Calculated properties

crystal, space group, system, method, result
MgZn2S3, Cm, "In substituting for Zn, 1 in 10", HSE06, calculated largest spacing between adjacent energy levels near the Fermi level 2.252 eV; calculated HOMO-LUMO energy gap ΔEHL 0.486 eV; net magnetic moment of the simulation cell (spin only) 1 μB; maximum local spin moment 0.278 μB
ordered Ta₀.₅Nb₀.₅Se₄(1 0 0) slab, "P422, #89", 17.6 Å film, PBEsol, surface energy γ 0.14 J/m2